Calculations on a neutral V_Ag center in Ti3AgCu4 (Pmm2) (32-atom supercell, referenced to the pure elements) with r2SCAN+SOC (remark: doubtful: it includes the strain energy of another functional's geometry) yield a formation energy E_f of 1.03 eV.
With r2SCAN, we obtain for Ba3SrTaNbO9 (P3m1) a formation enthalpy of -3.27 eV/atom.
With PBEsol, we obtain for the (110) surface of CrTiCN (P4mm) (10.4 Å thin film) (remark: doubtful) an average nearest-neighbor distance of 1.986 Å, an extent of the slab's atomic coordinates along the surface normal of 8.497 Å and a minimum distance between any two atoms of 1.859 Å.
Calculations on a Hf_Y center in YCuSe2 (P21/c) (1 in every 8 substituted) with r2SCAN+SOC (remark: doubtful: it includes the strain energy of another functional's geometry) yield a substitutional energy of 3.02 eV.
Calculations on the (11-20) surface of SrLaAsS (R3m) (4.3 Å thin film) with N12-SX yield an ionization potential of 4.03 eV.
With rSCAN, we obtain for B substituting for Be in Be2Ge2P3As (C2) (1 in 8) (remark: doubtful: it includes the strain energy of another functional's geometry) a substitutional energy of 1.63 eV.
With PBEsol, we obtain for La2PdAs (Cmcm) a cell volume per atom of 26.8 Å³/atom.
With HSE03, we obtain for the (100) surface of SrMgPtGa2 (Imm2) (6.5 Å thin film) a workfunction of 3.42 eV.
Calculations on a neutral V_Ir center in La2MnIr3 (R-3m) (24-atom supercell, referenced to the pure elements) with r2SCAN+rVV10 yield a formation energy E_f of 2.43 eV.
With PET-OMAD-S (machine-learned potential), we obtain for InGa3Al8As12 (Cm) a longitudinal sound speed in the polycrystalline material of 5.111 km/s, a transverse acoustic velocity v_T in polycrystalline form of 2.863 km/s and a Debye temperature from elastic constants of 332.3 K.
Calculations on V4CoNi4 (I4/mmm) with r2SCAN yield a crystal density of 7.972 g/cm³, an average nearest-neighbor distance of 2.464 Å, a lattice constant a of 7.775 Å, a cell length c of 3.428 Å, an average distance from Co to its 12 nearest neighbors of 2.485 Å and an average distance from Ni to its 12 nearest neighbors of 2.522 Å.
With HSE06, we obtain for a neutral Cu interstitial in NaRa2O6At (Fm-3m) (30-atom cell, from the pure elements) (remark: doubtful: it includes the strain energy of another functional's geometry) a formation energy E_f of 3.04 eV.